First-principles data

Pb<sub>3</sub>S<sub>2</sub>Te (P-3m1, no. 164) (17% unlike-species pairs, P-3m1 ordering) was studied in DFT (PBEsol), where its total energy with respect to the P-3m1 configuration with 33% unlike-atom pairs equals 0.940 meV atom⁻¹.
Within hybrid DFT (HSE06), Ba2PbS3 (P-3m1) (P-3m1 order with 17% unlike pairs) is found to have a total energy with respect to the P-3m1 configuration with 33% unlike-atom pairs of 0.254 meV atom⁻¹.
Sn<sub>2</sub>BaTe<sub>3</sub> (P-3m1, no. 164) (17% unlike-species pairs, P-3m1 ordering) was studied in DFT (r2SCAN), where its total energy with respect to the P-3m1 configuration with 33% unlike-atom pairs equals -12.64 meV atom⁻¹.
Al<sub>3</sub>SbAs<sub>2</sub> (P-3m1, no. 164) (17% unlike-species pairs, P3m1 ordering) was studied in TPSS (remark: doubtful: it includes the strain energy of another functional's geometry), where its total energy with respect to the P-3m1 configuration with 33% unlike-atom pairs equals 7.012 meV atom⁻¹.
MgSr<sub>2</sub>Te<sub>3</sub> (P-3m1, no. 164) (17% unlike-species pairs, P3m1 ordering) was studied in AM05 (remark: doubtful: it includes the strain energy of another functional's geometry), where its total energy with respect to the P-3m1 configuration with 33% unlike-atom pairs equals 4.026 meV atom⁻¹.
Within hybrid DFT (HSE06), Y<sub>2</sub>SrS<sub>3</sub> (P-3m1, no. 164) (17% unlike-species pairs, P3m1 ordering) (remark: doubtful: it includes the strain energy of another functional's geometry) is found to have a total energy with respect to the P-3m1 configuration with 33% unlike-atom pairs of 3.840 meV atom⁻¹.